Simulation summary

- TiN(001)/amorphous SiO2/TiN(001) with an excess of 1.7 O atoms nm⁻², O atom (bonded to 2 Si at 1.62 to 1.71 Å with an angle of 96°; 2.5 Å from the defect's centre; 3.8 Å into the amorphous SiO2 from the electrode's outer plane) at interstitial H (2.0 Å into the amorphous SiO2 from the electrode's outer plane) in a stack: LAK ΔSCF on r2SCAN geometries (remark: atoms' shifts narrowly missed their lab check; one small model of the interface) O 1s core-level shift relative to the same atom in the defect-free structure -1.19 eV
- a-Al2O3/a-InGaZn4O7 stack, O atom (bonded to 1 Si at 1.65 Å and 2 Zn at 2.05 to 2.09 Å; bonded to the added Si; 1.5 Å into the amorphous InGaZn4O7 from the interface) at Si on Zn's site with added H (charge +3; 2.3 Å into the amorphous InGaZn4O7 from the interface) in a stack: HSE06 ΔSCF (remark: atoms' shifts narrowly missed their lab check; one small model of the interface; includes a wider rearrangement of the stack) O 1s core-level shift relative to the same atom in the defect-free structure 2.10 eV
- amorphous InGaZnO4 (a-InGaZnO4), O atom (of a hydroxyl; neighbours Zn at 2.10 Å (which has 5 O), In at 2.12 Å (6 O), In at 2.25 Å (6 O); H at 0.975 Å; 0.98 Å from the defect) at interstitial H (charge -1; as a hydroxyl; nearest metals Zn at 2.1 Å, Ga at 2.4 Å, In at 2.5 Å, Zn at 2.6 Å and Zn at 2.7 Å): HSE06 ΔSCF on r2SCAN geometries (remark: a learned potential made the glass; metals trap two of the electrons, and in HSE06 such forms are almost never as stable as charge +1; includes a lasting rearrangement of the glass; without the cell's charged background, about 0.2 eV higher per unit of positive charge) E_B(O 1s) − ⟨E_B(O 1s, defect-free film)⟩ 1.46 eV
- metal-insulator-metal stack of monoclinic (010) HfO2 with (001) TiN electrodes and an additional oxygen dose of 7.5 × 10¹⁴ atoms/cm², O atom (bonded to 1 Si at 1.73 Å and 3 Hf at 2.26 to 2.27 Å; bonded to the added Si; 4.4 Å into the monoclinic HfO2(010) from the electrode's outer plane) at Si on Hf's site (3.4 Å into the monoclinic HfO2(010) from the electrode's outer plane) in a stack: r2SCAN ΔSCF (remark: atoms' shifts narrowly missed their lab check; one small model of the interface; the shift's zero is unsure by a few tenths of an eV) oxygen 1s core-electron binding energy relative to its average between 3 and 5.5 Å from the metal in defect-free monoclinic HfO2(010) 1.10 eV
- a-HfO2/a-SiO2 stack, O atom (bonded to 3 Hf at 2.00 to 2.65 Å; 3.8 Å from the defect's centre; 4.2 Å into the amorphous HfO2 from the interface) at a regular Hf atom (as a self-trapping site) (charge -2; 2.0 Å into the amorphous HfO2 from the interface) in a stack: r2SCAN ΔSCF on HSE06 geometries (remark: atoms' shifts narrowly missed their lab check; one small model of the interface; includes a wider rearrangement of the stack) O 1s core-electron binding energy shift (ΔCEBE), zeroed at the interior average of the amorphous HfO2 film without the defect -1.19 eV
- amorphous In-Ga-O with In:Ga = 3:1, O atom (neighbours Ga at 1.82 Å (which has 4 O), In at 2.14 Å (5 O), In at 2.19 Å (5 O)), defect-free, melt-quenched sample 3: HSE06 ΔSCF on r2SCAN geometries (remark: not checked against measurements; a learned potential made the glass) E_B(O 1s) − ⟨E_B(O 1s, defect-free film)⟩ 0.19 eV
- non-crystalline In–Ga–Zn oxide with [In]:[Ga]:[Zn] = 1:1:2, O atom (neighbours Zn at 1.83 Å (which has 3 O), Ga at 1.85 Å (4 O), Zn at 1.95 Å (5 O); 3.5 Å from the defect) at an O vacancy holding one H (charge +1; as H on metal; the missing O was bonded to 1 Ga and 2 Zn; nearest metals Ga at 1.8 Å, Zn at 2.0 Å, Zn at 2.5 Å, Zn at 3.5 Å and Zn at 3.7 Å): LAK ΔSCF on r2SCAN geometries (remark: not checked against measurements; a learned potential made the glass; without the cell's charged background, about 0.2 eV higher per unit of positive charge) E_B(O 1s) − ⟨E_B(O 1s, defect-free film)⟩ -0.13 eV
- sapphire (Al2O3), antimony-for-aluminum substitution (Sb_{Al}), charge 0, atom: O with 3 Al at 1.86 to 1.98 Å and 1 Sb at 2.25 Å, 2.2 Å from the defect: PBEsol ΔSCF on r2SCAN geometries (remark: such values missed their lab check) O 1s core-level shift (CLS) referenced to the ideal bulk crystal -0.32 eV
- fluorinated m-HfO2(001) with 7.6 bridging F/nm², O atom (bonded to Mo) of intact adsorbed MoO2Cl2, adsorbed at a surface density of 0.95 × 10¹⁴ per cm²: HSE06 ΔSCF on r2SCAN+rVV10 geometries (remark: not checked against measurements; one of several forms of this termination; the surface is metastable, as it has a lower form; partly dissociated, with a bond stretched by over 18%) O 1s core-electron binding energy shift (ΔCEBE) relative to O bound to Mo in an isolated MoO2Cl2 molecule -0.91 eV
- ZrO2 on SiO2/Si(001), O atom (bonded to 2 Si at 1.61 to 1.64 Å with an angle of 125°; 2.3 Å into the amorphous SiO2 from the SiO2/ZrO2 interface nearest the channel's lower face) in a stack: HSE06 ΔSCF (remark: atoms' shifts narrowly missed their lab check; one small model of the interface) O 1s XPS chemical shift referenced to the mean line in the interior of the amorphous SiO2 above the channel -0.20 eV
- AlN, oxygen-oxygen pair (O_{N}–O_{N}), charge -2, atom: O with 3 Al at 1.72 to 1.84 Å, part of the defect: PBEsol ΔSCF on r2SCAN geometries (remark: such values missed their lab check) O 1s core-level shift with respect to O_N in the +1 charge state -4.33 eV
- metal-insulator-metal stack of monoclinic (010) ZrO2 with (001) TiN electrodes and an additional oxygen dose of 5.5 × 10¹⁴ atoms/cm², O atom (bonded to 1 Ti at 1.98 Å and 2 Zr at 2.04 to 2.17 Å; 2.5 Å from the defect's centre; 1.9 Å into the monoclinic ZrO2(010) from the electrode's outer plane) at an O vacancy (2.0 Å into the monoclinic ZrO2(010) from the electrode's outer plane) in a stack: r2SCAN ΔSCF (remark: atoms' shifts narrowly missed their lab check; one small model of the interface; includes a wider rearrangement of the stack; atoms move off their sites; the defect has rebonded away from its first site) O 1s core-level shift relative to the same atom in the defect-free structure 0.52 eV
- alpha-quartz SiO2 (P3221, trigonal), hydrogen-sulfur pair (H_{i}–S_{O}), charge +1, atom: O with 2 Si at 1.59 to 1.64 Å, 2.9 Å from the defect: PBEsol ΔSCF on r2SCAN geometries (remark: such values missed their lab check) O 1s core-level shift (CLS) referenced to the ideal bulk crystal 1.07 eV
- amorphous In-Zn oxide (In:Zn = 1:1), O atom (neighbours Zn at 1.93 Å (which has 5 O), In at 2.12 Å (6 O), In at 2.15 Å (6 O), In at 2.27 Å (6 O)), defect-free, quenched sample 3: r2SCAN ΔSCF (remark: not checked against measurements; a learned potential made the glass) E_B(O 1s) − ⟨E_B(O 1s, defect-free film)⟩ -0.13 eV
- bare Ir(111), O atom (bonded to H and C, and to Ir of the surface; donating an H bond to O) of intact adsorbed acetylacetone (enol), coverage 0.98 per nm²: RPBE ΔSCF on r2SCAN+rVV10 geometries (remark: not checked against measurements) core-level O 1s binding-energy shift (relative to O bonded to H and C in gaseous Hacac, after adding the adsorbate-free surface's work function) -1.14 eV
- Si2N2O (Cmc21), O on N's site next to a vacancy of Si, charge +1, atom: O with 2 Si at 1.63 to 1.65 Å, part of the defect: r2SCAN ΔSCF (remark: such values missed their lab check) O 1s core-level shift (CLS) referenced to the ideal bulk crystal 0.82 eV, initial-state component of the oxygen 1s XPS chemical shift, referenced to the defect-free host 0.74 eV, screening contribution to the O 1s binding-energy shift with respect to the pristine crystal 0.08 eV
- amorphous In-Ga-Zn oxide (In:Ga:Zn = 3:1:2), O atom (neighbours Zn at 1.93 Å (which has 3 O), In at 2.03 Å (5 O), In at 2.06 Å (5 O); 2.8 Å from the defect) at interstitial H (charge -1; as H on metal; nearest metals Zn at 1.6 Å, Zn at 1.7 Å, Ga at 3.1 Å, In at 3.3 Å and In at 3.3 Å): r2SCAN ΔSCF (remark: not checked against measurements; a learned potential made the glass; usually not the lowest form at this charge; without the cell's charged background, about 0.2 eV higher per unit of positive charge) E_B(O 1s) − ⟨E_B(O 1s, defect-free film)⟩ -0.40 eV
- bixbyite In2O3 (Ia-3, cubic), oxygen-oxygen pair (O_{i}–O_{i}), charge 0, atom: O with 1 O at 1.49 Å and 2 In at 2.09 to 2.18 Å, part of the defect: PBEsol ΔSCF on r2SCAN geometries (remark: such values missed their lab check) O 1s core-level shift (CLS) referenced to the ideal bulk crystal 1.51 eV
- non-crystalline In–Ga–Zn oxide with [In]:[Ga]:[Zn] = 1:3:2, O atom (of a hydroxyl; neighbours Ga at 1.96 Å (which has 5 O), Zn at 2.21 Å (5 O); H at 0.966 Å; 0.97 Å from the defect) at interstitial H (charge -1; as a hydroxyl; nearest metals Ga at 2.4 Å, Zn at 2.6 Å, In at 2.9 Å, Zn at 3.0 Å and Zn at 3.0 Å): r2SCAN ΔSCF (remark: a learned potential made the glass; metals trap two of the electrons, and in HSE06 such forms are almost never as stable as charge +1; includes a lasting rearrangement of the glass; without the cell's charged background, about 0.2 eV higher per unit of positive charge) E_B(O 1s) − ⟨E_B(O 1s, defect-free film)⟩ 0.46 eV
- orthorhombic Hf0.5Zr0.5O2(100) on amorphous Al2O3, O atom (bonded to 3 Al at 1.76 to 1.98 Å; 2.6 Å from the defect's centre; 2.0 Å into the amorphous Al2O3 from the interface) at interstitial H (charge +1; 1.5 Å into the amorphous Al2O3 from the interface) in a stack: r2SCAN ΔSCF on HSE06 geometries (remark: atoms' shifts narrowly missed their lab check; one small model of the interface; the alloy is an ordered stand-in; includes this model's interface dipole) core-level O 1s binding-energy shift (relative to the mean line inside the orthorhombic Hf0.5Zr0.5O2 without the defect) 0.62 eV
- amorphous In-Ga-O with In:Ga = 1:2, O atom (neighbours Ga at 1.83 Å (which has 4 O), In at 2.08 Å (5 O), In at 2.08 Å (4 O); 2.09 Å from the defect) at an O vacancy holding one H (charge +1; as H on metal; the missing O was bonded to 4 In; nearest metals In at 2.1 Å, In at 2.2 Å, In at 2.3 Å, Ga at 3.3 Å and In at 3.6 Å): HSE06 ΔSCF on r2SCAN geometries (remark: not checked against measurements; a learned potential made the glass; without the cell's charged background, about 0.2 eV higher per unit of positive charge) E_B(O 1s) − ⟨E_B(O 1s, defect-free film)⟩ -0.07 eV
- non-crystalline In–Ga–Zn oxide with [In]:[Ga]:[Zn] = 4:2:3, O atom (neighbours Zn at 1.99 Å (which has 4 O), In at 2.20 Å (5 O), In at 2.21 Å (6 O), In at 2.28 Å (6 O)), defect-free, melt-quenched sample 4: HSE06 ΔSCF on r2SCAN geometries (remark: not checked against measurements; a learned potential made the glass) E_B(O 1s) − ⟨E_B(O 1s, defect-free film)⟩ -0.46 eV
- a-ZrO2/a-Al2O3 stack, O atom (bonded to 3 Al at 1.75 to 1.93 Å; 1.2 Å from the defect's centre; 3.2 Å into the amorphous Al2O3 from the interface) at an O vacancy (charge +2; 3.1 Å into the amorphous Al2O3 from the interface) in a stack: r2SCAN ΔSCF on HSE06 geometries (remark: atoms' shifts narrowly missed their lab check; one small model of the interface; includes a wider rearrangement of the stack; atoms move off their sites; the defect has rebonded away from its first site) O 1s core-level shift relative to the same atom in the defect-free structure 1.23 eV
- a-HfO2/1L-MoS2 heterostructure, O atom (bonded to 2 Hf at 1.94 to 1.99 Å with an angle of 110°; 0.0 Å from the defect's centre; 1.2 Å into the amorphous HfO2 from the interface) at an O dangling bond (backed by two Hf) (charge -1; 1.2 Å into the amorphous HfO2 from the interface) in a stack: PBEsol ΔSCF on HSE06+D3(BJ) geometries (remark: atoms' shifts narrowly missed their lab check; one small model of the interface) O 1s core-level shift relative to the same atom in the defect-free structure -2.30 eV, initial-state part of the defect-induced O 1s BE shift (same atom, with vs. without the defect) -1.48 eV, final-state term of ΔE_B(O 1s) relative to the same atom in the defect-free model -0.82 eV